ordered In0.6Al0.2Ga0.2As (Cm, no. 8), -1% strain applied along the [010] axis
functional: PET-MAD-S 1.6 (machine-learned potential)
energy relative to the unstrained cell: 0.661 meV/atom
uniaxial stress, positive in tension: -0.816 GPa

C15 ZrMo2 (Fd-3m, no. 227), -1.6% strain applied along the [110] axis
functional: EAM (force field)
energy relative to the unstrained cell: 3.563 meV/atom
uniaxial stress, positive in tension: -3.970 GPa

ordered Ta0.5Nb0.5As0.5P0.5 (Pmm2, no. 25), under biaxial strain of +1.5% in the (001) plane, other dimensions fixed
functional: MACE-MPA-0 (machine-learned potential)
energy relative to the unstrained cell: 10.96 meV/atom
mean in-plane stress, positive in tension: 6.716 GPa

ZnSnCSe (I212121), +1.5% uniaxial strain along [010], other dimensions held
functional: GGA-PBE
energy relative to the unstrained cell: 1.386 meV/atom
uniaxial stress, positive in tension: 1.686 GPa

W2NiCuAl4 (P4/mmm, no. 123), under biaxial strain of +1.6% in the (001) plane, other dimensions fixed
functional: PET-OMat-S (machine-learned potential)
energy relative to the unstrained cell: 8.116 meV/atom
mean in-plane stress, positive in tension: 5.898 GPa

chalcopyrite CuInSe2 (I-42d), +1.6% uniaxial strain along [110]
functional: PBE+D4
energy relative to the unstrained cell: 1.137 meV/atom
uniaxial stress, positive in tension: 0.939 GPa

ordered CuGa0.5Al0.5O2 (P-3m1, no. 164), -1% (0001) biaxial strain
functional: GGA-PBEsol
energy relative to the unstrained cell: 2.303 meV/atom
mean in-plane stress, positive in tension: -3.255 GPa

In3AlSb4 (Pmm2), +1.5% biaxial strain in the (100) plane
functional: GGA-PBEsol
energy relative to the unstrained cell: 3.071 meV/atom
mean in-plane stress, positive in tension: 1.197 GPa

In5AlPSb5 (Cm, no. 8), +2% strain applied along the [100] axis
functional: DFT-LDA
energy relative to the unstrained cell: 1.859 meV/atom
uniaxial stress, positive in tension: 0.983 GPa

Sn5Ge7 (C2, no. 5), -1.5% (010) biaxial strain
functional: MACE-MPA-0 (machine-learned potential)
energy relative to the unstrained cell: 1.875 meV/atom
mean in-plane stress, positive in tension: -0.774 GPa

CaMgF4 (P4/mmm, no. 123), under biaxial strain of +2% in the (100) plane, other dimensions fixed
functional: GGA-PBE
energy relative to the unstrained cell: 4.859 meV/atom
mean in-plane stress, positive in tension: 3.762 GPa

Ni2In3 (P-3m1, no. 164), +0.5% (11-20) biaxial strain
functional: GGA-PBEsol
remark: doubtful
energy relative to the unstrained cell: 0.389 meV/atom